Computed values

Calculations on Ga₆Pt₂Mo₂Nb (space group Cm) with r²SCAN yield an average distance from the Ga site to its 12 nearest neighbors of 2.808 Å.